Computed values

Compound	Symmetry	System	Theory	Remark	Result
clean (110)-oriented AlAs surface	-	reaction H2Se(g) → SeH* + H* (dissociative adsorption; SeH goes to the Al atom and H to the As atom) at two bonded surface atoms (bare Al and bare As), 1.36 nm² cell	rev-vdW-DF2//r²SCAN+rVV10	not checked against measurements	adsorption energy before reaction (negative if bound) -1.01 eV; reaction energy (from the separated reactants to the product) -1.27 eV
SiC	F-43m, cubic	interstitial sodium at the 30° Shockley partial with an carbon core, Burgers vector 1/6⟨112⟩, line along ⟨110⟩, glide plane (111), core structure: glide set, with its core atoms paired along the line, one defect per 12.3 Å of line	HSE06 on r²SCAN geometries	the same calculation in r2SCAN missed its lab check in Si	binding energy to the dislocation (positive if they attract, charge +1) 4.48 eV
ZrO<sub>2</sub> in the tetragonal P42/nmc structure with 1.56% N and 1.56% H on the anion sublattice	-	stress-free, Zr32O62NH cell	DFT (LDA)	not checked against measurements	shortest edge of the pseudocubic cell 5.030 Å; middle edge of the pseudocubic cell 5.032 Å; longest edge of the pseudocubic cell 5.107 Å
the gas-phase dissociative electron attachment e⁻ + Ni(CO)2(CNMe) → Ni(CO)2⁻ + CNMe	-	CNMe: methyl isocyanide	CCSD(T)//ωB97X-D3(BJ)	not checked against measurements; some of this molecule's thresholds have a large triples correction; spin-contaminated	thermochemical threshold energy at 0 K 1.29 eV
AlGaSe<sub>3</sub> quintuple layer of α-In<sub>2</sub>Se<sub>3</sub> type (Se-Ga-Se-Al-Se from the top)	-	the polar form is the one with its fourfold metal below, in the reversed form with its fourfold metal above, on the polar form's lattice	HSE06 on r²SCAN+rVV10 geometries	not checked against measurements	valence band maximum relative to the vacuum above (at 0.24 of the way from Γ to M) -5.338 eV; conduction band minimum relative to the vacuum above (at Γ) -3.308 eV
SiMe4 adsorbed on bare monoclinic HfO2(001)	-	coverage 0.95 per nm², intact	ωB97M-V//r²SCAN+rVV10	not checked against measurements; the surface is metastable, as it has a lower form	adsorption energy (negative if bound) -0.71 eV
SiHN(CH<sub>2</sub>CH(CH<sub>3</sub>)(O))(CH<sub>3</sub>)<sub>2</sub> on Ni(111)	-	-	rev-vdW-DF2	-	net Bader charge on the adsorbate 0.16 e; work function change on adsorption (one adsorbate per 0.85 nm²) -2.33 eV; highest harmonic wavenumber of the adsorbate 3055 cm-1
hydroxylated α-Al2O3(0001), with 15.3 bridging OH per nm²	-	intact adsorbed (2,4-dimethylpentadienyl)(ethylcyclopentadienyl)ruthenium, coverage 0.73 per nm²	r²SCAN on r²SCAN+rVV10 geometries	-	shift of the vacuum level by the adsorbate (relative to the adsorbate-free surface) 0.00 eV
polar orthorhombic (Pca21) HfO<sub>2</sub> with Al on 6.25% of the cation sites and Mo on 3.12% of the cation sites	-	stress-free, one quasi-random Hf29Al2MoO64 cell, uniform polarization reversal through the tetragonal structure	DFT (r2SCAN)	not checked against measurements; the tetragonal structure is distorted	switching barrier 40.8 meV per formula unit; energy of the reversed state relative to the start, with the dopants left in place 10.6 meV per formula unit; spontaneous polarization (half the charge switched along c) 43.7 μC/cm²
amorphous In-Ga-Zn-O (In:Ga:Zn = 2:3:1)	-	Ga atom (bonded to 5 O; 3.79 Å from the defect) at an O vacancy holding two H (charge +2; as one H on metal and a hydroxyl; the missing O was bonded to 1 In and 2 Ga; nearest metals Ga at 1.8 Å, In at 2.2 Å, Ga at 2.5 Å, Ga at 3.4 Å and Ga at 3.8 Å)	DFT (r2SCAN)	not checked against measurements; a learned potential made the glass; without the cell's charged background, about 0.2 eV higher per unit of positive charge; with the core hole its sign may differ	initial-state Ga 1s binding-energy shift (relative to its element's mean in the defect-free film) 0.68 eV; initial-state Ga 1s binding-energy shift (relative to the same atom without the defect) 0.19 eV
non-attaching electron-impact ion-pair formation CuCl(py) → CuCl⁻ + pyridine⁺ in the gas phase	-	py: pyridine	CCSD(T)//ωB97X-D3(BJ)	not checked against measurements	thermochemical threshold energy at 0 K 10.02 eV
GaN(10-10), with one NH2 on each top Ga and one H on each top N, after replacing 6.1 NH2 per nm² by Br	-	reaction NH2(surface) + HBr(g) → Br(surface) + NH3(g), 0.99 nm² cell	rev-vdW-DF2//r²SCAN+rVV10	not checked against measurements	mean reaction energy (from zero up to this coverage) -0.82 eV; mean reaction energy (from 4.1 per nm² up to this coverage) -0.43 eV